DFT results

Compound & System & Method & Remark & log10 of an upper bound on the high-pressure rate constant in s⁻¹ at 200 °C & log10 of an upper bound on the high-pressure rate constant in s⁻¹ at 300 °C & log10 of an upper bound on the high-pressure rate constant in s⁻¹ at 400 °C \\
\hline
gas-phase reaction Ti(CH2SiMe3)(NMe2)3 → Ti(NMe2)3 + CH2SiMe3 & - & a collision-limit estimate on ωB97M(2)//PBE0-D3(BJ) & not checked against measurements & -11.6 & -5.9 & -2.0 \\
gas-phase reaction SiMeF3 → SiMeF2 + F & - & a collision-limit estimate on PBE0-D3(BJ) & not checked against measurements & -54.6 & -41.9 & -33.0 \\
gas-phase reaction BCl2(dmp) → BCl2 + dmp & dmp: 3-dimethylaminopropyl & a collision-limit estimate on r2SCAN-D4//PBE0-D3(BJ) & not checked against measurements & -31.5 & -22.3 & -15.7 \\
gas-phase reaction Te(OEt)2 → Te(OEt) + OEt & - & a collision-limit estimate on r2SCAN-D4//PBE0-D3(BJ) & not checked against measurements & -3.4 & 0.8 & 3.7 \\
gas-phase reaction Sn(SH)4 → Sn(SH)3 + SH & - & a collision-limit estimate on CCSD(T)//PBE0-D3(BJ) & not checked against measurements & -13.0 & -7.6 & -3.8 \\
the gas-phase reaction Si(OMe)3(hfac) → Si(OMe)3 + hfac & hfac: hexafluoroacetylacetonato & a collision-limit estimate on r2SCAN-D4//PBE0-D3(BJ) & not checked against measurements & -26.9 & -18.5 & -12.6 \\
gas-phase reaction HfCl3(NEt2) → HfCl3 + NEt2 & - & a collision-limit estimate on r2SCAN-D4//PBE0-D3(BJ) & not checked against measurements & -22.6 & -15.3 & -10.2 \\
gas-phase reaction SeCl(NHtBu) → SeCl + NHtBu & - & a collision-limit estimate on CCSD(T)//PBE0-D3(BJ) & not checked against measurements & -9.0 & -4.2 & -0.8 \\
gas-phase reaction PtCl2(tmeda) → PtCl(tmeda) + Cl & tmeda: tetramethylethylenediamine & a collision-limit estimate on CCSD(T)//PBE0-D3(BJ) & not checked against measurements & -25.0 & -17.5 & -12.2 \\
gas-phase reaction CBr2 → CBr + Br & - & a collision-limit estimate on CCSD(T)//PBE0-D3(BJ) & not checked against measurements & -12.4 & -7.5 & -4.0 \\
gas-phase reaction WMeF5 → WF5 + Me & - & a collision-limit estimate on ωB97M-V//PBE0-D3(BJ) & not checked against measurements & -2.4 & 1.2 & 3.7 \\
gas-phase reaction MnCp(CO)3 → MnCp(CO)2 + CO & - & a collision-limit estimate on CCSD(T)//PBE0-D3(BJ) & not checked against measurements; a ground state's spin is unsure & -6.3 & -1.9 & 1.1 \\